TaV4WC6 (P-6, hexagonal) by AM05 → density of states within about 0.4 eV of the Fermi level 0.840 states/eV per atom
Li2Mg (Cmcm, orthorhombic) by BLYP → density of states within about 0.4 eV of the Fermi level 0.479 states/eV per atom
Sn4SeS3Te4, sheet by PBE → density of states within about 0.4 eV of the Fermi level 0.251 states/eV per atom, energy of mixing from SnSeTe and SnSTe as such sheets 1.800 meV/atom
FeCoNi2B2 (Fmm2) by r²SCAN → density of states within about 0.4 eV of the Fermi level 0.600 states/eV per atom, spin polarisation near the Fermi level -43.43 %, largest spin moment on one atom 2.616 μB, energy of mixing from FeNiB and CoNiB in the Fmmm structure -14.49 meV/atom
rock-salt indium nitride, S substitutional on N (S_N), 1/16 substitution by PBEsol → density of states within about 0.4 eV of the Fermi level 0.054 states/eV per atom
FeSe, sheet by WC → density of states within about 0.4 eV of the Fermi level 0.742 states/eV per atom
Sc3Ta3Cd2 (P-4m2), Nb substituting for Ta (next to 4 Cd, 4 Sc and 4 Ta), 1 in 12 by PBE → density of states within about 0.4 eV of the Fermi level 0.923 states/eV per atom
NbMoSSe3 (P3m1, trigonal) by PBE → density of states within about 0.4 eV of the Fermi level 0.390 states/eV per atom
Hf2SSe2Te (P3m1, trigonal), Sb substitutional on Te (Sb_Te), 1/4 substitution by vdW-DF2 → density of states within about 0.4 eV of the Fermi level 0.214 states/eV per atom
cubic Laves phase HfV2 by PBE (remark: doubtful) → density of states within about 0.4 eV of the Fermi level 1.800 states/eV per atom
CaIrSi3 (I4mm, tetragonal) by optB88-vdW → density of states within about 0.4 eV of the Fermi level 0.367 states/eV per atom
Si2CGe (P-4m2, tetragonal), neutral Li in an interstitial position (Li_i), supercell of 32 atoms by PBEsol → density of states within about 0.4 eV of the Fermi level 0.185 states/eV per atom
AgC (P63/mmc, hexagonal) by LAK → density of states within about 0.4 eV of the Fermi level 0.264 states/eV per atom
BaPd2As2 (P4/mmm) by rVV10 → density of states within about 0.4 eV of the Fermi level 0.566 states/eV per atom
TaWS2Se2 (P-6m2), Sb substituting for Se, 1 in 8 by r2SCAN+rVV10 (remark: doubtful) → density of states within about 0.4 eV of the Fermi level 0.447 states/eV per atom
RuIr3O8 (Cmmm, orthorhombic) by LDA → density of states within about 0.4 eV of the Fermi level 0.445 states/eV per atom
HfNbC2 (P4/mmm, tetragonal), neutral C vacancy defect (Vac_C) (next to 4 Hf and 2 Nb), supercell of 32 atoms by PBEsol → density of states within about 0.4 eV of the Fermi level 0.283 states/eV per atom
ordered W0.5Mo0.5N (P3m1, trigonal) by LDA → density of states within about 0.4 eV of the Fermi level 0.414 states/eV per atom
RuOCl2, sheet, -1% in-plane biaxial strain by RPBE → density of states within about 0.4 eV of the Fermi level 0.257 states/eV per atom
HfRu (Cmmm, orthorhombic), neutral Hf vacancy defect (Vac_Hf), 32-atom simulation cell, -2% equibiaxial strain parallel to (110) by PBEsol → density of states within about 0.4 eV of the Fermi level 0.300 states/eV per atom
MgCu2-type CaAl2 by PBEsol → density of states within about 0.4 eV of the Fermi level 0.480 states/eV per atom
1T-titanium disulfide (P-3m1, trigonal) by optB86b-vdW (remark: doubtful) → density of states within about 0.4 eV of the Fermi level 0.208 states/eV per atom
nickeline (NiAs) (P63/mmc), (11-20) surface, 7.2 Å film by PBEsol → density of states within about 0.4 eV of the Fermi level 0.603 states/eV per atom
Au5CuSn6 (R-3) by PBEsol → density of states within about 0.4 eV of the Fermi level 0.358 states/eV per atom